Calculated properties

Calculations on 6-atom niobium cluster on the (0001) surface of ruthenium (unreacted with the surface) with RPBE (remark: the same calculation in r2SCAN+rVV10 missed its lab check; a larger cell may hold a lower, longer shape) yield an energy of the heaped or upright form less the flat-lying form of 1.31 eV.